CsCaAs (space group P4/nmm, no. 129) by DFT-r2SCAN => density 3.680 g/cm³, mean distance to the nearest neighbour 3.235 Å, lattice constant a 5.190 Å, lattice constant c 8.305 Å, mean distance from the Cs site to its first shell of neighbours 3.748 Å
MnRh₂Al₃ (space group P4/mmm, no. 123), +0.75% biaxial strain in the (001) plane by SevenNet-0 (machine-learned potential) => volume 14 Å³/atom